Simulation summary

LAK on r²SCAN geometries run on indium zinc oxide (amorphous, 1 In per 2 Zn), Zn atom (with a share of the trapped electrons; neighbours O at 1.98, 2.02 and 2.06 Å; nearest metal In at 2.71 Å; 1.79 Å from the defect) at an O vacancy with one H 3.9 Å away (charge -1; as H on metal; the missing O was bonded to 1 In and 3 Zn; the metals nearest to the vacant site are In at 1.7 Å, Zn at 1.8 Å, In at 2.4 Å, In at 2.5 Å and Zn at 3.2 Å) (remark: such values missed their lab check; a learned potential made the glass; it may ionize in a larger cell; metals trap two of the electrons, and in HSE06 such forms are almost never as stable as charge +1; includes a lasting rearrangement of the glass) finished: quadrupole coupling C_Q of ⁶⁷Zn = -13.3 MHz, field-gradient asymmetry η = 0.58
r²SCAN run on amorphous indium gallium zinc oxide with an atomic ratio of In:Ga:Zn = 2:1:3, Zn atom (bonded to 4 O; 3.10 Å from the defect) at an O vacancy holding one H (charge -1; as H on metal; the missing O was bonded to 3 In and 1 Zn; nearest metals In at 2.0 Å, Zn at 2.4 Å, In at 2.4 Å, In at 2.5 Å and Zn at 2.9 Å) (remark: such values missed their lab check; a learned potential made the glass; metals trap two of the electrons, and in HSE06 such forms are almost never as stable as charge +1; includes a lasting rearrangement of the glass) finished: quadrupole coupling C_Q of ⁶⁷Zn = 30.8 MHz, field-gradient asymmetry η = 0.86
HSE06 on r²SCAN geometries run on amorphous indium gallium zinc oxide with an atomic ratio of In:Ga:Zn = 3:2:1, Zn atom (neighbours O at 1.98, 1.98 and 1.99 Å; H at 1.67 Å; nearest metal Zn at 3.15 Å; 1.67 Å from the defect) at an O vacancy with one H 2.4 Å away (charge -1; as H on metal; the missing O was bonded to 1 In, 1 Ga and 2 Zn; the metals nearest to the vacant site are In at 1.7 Å, In at 1.9 Å, Ga at 2.5 Å, In at 2.5 Å and In at 3.4 Å) (remark: such values missed their lab check; a learned potential made the glass; it may ionize in a larger cell; metals trap two of the electrons, and in HSE06 such forms are almost never as stable as charge +1) finished: quadrupole coupling C_Q of ⁶⁷Zn = -13.4 MHz, field-gradient asymmetry η = 0.22
LAK on r²SCAN geometries run on gallium zinc oxide (amorphous, 1 Ga per 2 Zn), Zn atom (bonded to 4 O; 3.87 Å from the defect) at interstitial H (charge -1; as a hydroxyl; nearest metals Zn at 2.4 Å, Zn at 2.5 Å, Zn at 2.6 Å, Zn at 2.6 Å and Ga at 3.2 Å) (remark: such values missed their lab check; a learned potential made the glass; metals trap two of the electrons, and in HSE06 such forms are almost never as stable as charge +1; includes a lasting rearrangement of the glass) finished: quadrupole coupling C_Q of ⁶⁷Zn = 28.0 MHz
r²SCAN run on amorphous indium gallium zinc oxide with an atomic ratio of In:Ga:Zn = 1:1:2, Zn atom (bonded to 4 O; 2.52 Å from the defect) at interstitial H (charge -1; as a hydroxyl; nearest metals Zn at 2.4 Å, Zn at 2.4 Å, Zn at 2.5 Å, Zn at 2.8 Å and In at 2.9 Å) (remark: such values missed their lab check; a learned potential made the glass; it may ionize in a larger cell; metals trap two of the electrons, and in HSE06 such forms are almost never as stable as charge +1; includes a lasting rearrangement of the glass; the sign means little, as η is near 1) finished: quadrupole coupling C_Q of ⁶⁷Zn = -17.8 MHz, field-gradient asymmetry η = 0.91
LAK on r²SCAN geometries run on amorphous indium gallium zinc oxide with an atomic ratio of In:Ga:Zn = 3:1:1, Zn atom (bonded to 3 O; to 4 O without the defect; 1.44 Å from the defect) at an O vacancy (charge 0; the missing O was bonded to 2 In and 2 Zn; nearest metals Zn at 1.4 Å, Zn at 1.5 Å, In at 2.4 Å, In at 2.6 Å and Zn at 3.6 Å) (remark: such values missed their lab check; a learned potential made the glass; the sign means little, as η is near 1) finished: quadrupole coupling C_Q of ⁶⁷Zn = -18.5 MHz
r²SCAN run on indium zinc oxide (amorphous, 1 In per 5 Zn), Zn atom (bonded to 4 O at 1.93 to 1.99 Å) (the higher in coupling of 2 such), melt-quench model no. 4, without defects (remark: such values missed their lab check; a learned potential made the glass) finished: quadrupole coupling C_Q of ⁶⁷Zn = 12.1 MHz, field-gradient asymmetry η = 0.49
HSE06 on r²SCAN geometries run on gallium zinc oxide (amorphous, 2 Ga per 1 Zn), Zn atom (bonded to 4 O; 2.14 Å from the defect) at an O vacancy (charge 0; the missing O was bonded to 2 Ga and 1 Zn; nearest metals Ga at 1.4 Å, Ga at 1.7 Å, Zn at 2.1 Å, Ga at 3.5 Å and Ga at 3.8 Å) (remark: such values missed their lab check; a learned potential made the glass) finished: quadrupole coupling C_Q of ⁶⁷Zn = 33.8 MHz
HSE06 on r²SCAN geometries run on amorphous indium gallium zinc oxide with an atomic ratio of In:Ga:Zn = 2:3:1, Zn atom (bonded to 4 O; 3.47 Å from the defect) at an O vacancy holding one H (charge +1; as H on metal; the missing O was bonded to 2 In and 2 Ga; nearest metals Ga at 1.9 Å, Ga at 2.2 Å, In at 2.4 Å, In at 2.4 Å and Zn at 3.5 Å) (remark: such values missed their lab check; a learned potential made the glass) finished: quadrupole coupling C_Q of ⁶⁷Zn = 26.9 MHz
r²SCAN run on gallium zinc oxide (amorphous, 1 Ga per 5 Zn), Zn atom (bonded to 5 O; 3.64 Å from the defect) at interstitial H (charge -1; as a hydroxyl; nearest metals Zn at 2.5 Å, Zn at 2.5 Å, Zn at 3.3 Å, Zn at 3.4 Å and Zn at 3.6 Å) (remark: such values missed their lab check; a learned potential made the glass; it may ionize in a larger cell; metals trap two of the electrons, and in HSE06 such forms are almost never as stable as charge +1) finished: quadrupole coupling C_Q of ⁶⁷Zn = -29.8 MHz, field-gradient asymmetry η = 0.54
r²SCAN run on amorphous In-Ga-Zn oxide (In:Ga:Zn = 1:3:6), Zn atom (neighbours O at 2.01, 2.01 and 2.02 Å; H at 1.75 Å; nearest metal Ga at 2.86 Å; 1.75 Å from the defect) at an O vacancy holding two H (charge 0; as two H on metals; the missing O was bonded to 1 Ga and 3 Zn; nearest metals Ga at 1.6 Å, Zn at 2.1 Å, Zn at 2.2 Å, Zn at 2.7 Å and Zn at 3.4 Å) (remark: such values missed their lab check; a learned potential made the glass) finished: quadrupole coupling C_Q of ⁶⁷Zn = 44.8 MHz, field-gradient asymmetry η = 0.13
LAK on r²SCAN geometries run on InGaZnO4 with an amorphous structure, Zn atom (bonded to 4 O; 3.08 Å from the defect) at interstitial H (charge +1; as a hydroxyl; nearest metals In at 2.5 Å, Zn at 2.5 Å, Zn at 2.5 Å, Ga at 2.8 Å and Zn at 3.1 Å) (remark: such values missed their lab check; a learned potential made the glass) finished: quadrupole coupling C_Q of ⁶⁷Zn = -18.6 MHz